Simulation summary

Crystal & Space group & Case & Functional & Remark & Density of states within about 0.2 eV of the Fermi level [states/eV per atom] \\
\hline
Mg-Au compound Mg$_{3}$Au & #194 & (0001) face, 4.2 Å thick film & revPBE+D3(BJ) & - & 0.411 \\
CaSr3 & Pm-3m & (111) surface, 13.6 Å film & PW91 & doubtful & 0.879 \\
β-MgPd3 & Pm-3m & (111) surface, 9.0 Å film & DFT-LDA & - & 0.927 \\
La-Ga compound LaGa$_{2}$ & #74 & - & vdW-DF-C09 & - & 0.607 \\